Calculations on thortveitite (Sc2Si2O7) (C2/m) with revTPSS yield a computed smallest direct gap of 4.783 eV.
Calculations on Mg4S2SeTe (Amm2, #38) with DSH yield a computed smallest direct gap of 3.319 eV.